First-principles data

When the (001) surface of YB12 (Fm-3m) (3.7 Å film) is calculated with DFT-r2SCAN, the density of states within about 0.2 eV of the Fermi level is 0.330 states/eV per atom.
When a neutral Ni-on-Co antisite in CoNiSi2 (P21) (32-atom cell) is calculated with DFT-PBE, the mean outward shift of the defect site's first shell of neighbours is 0.006 Å and the largest shift of a host atom is 0.038 Å.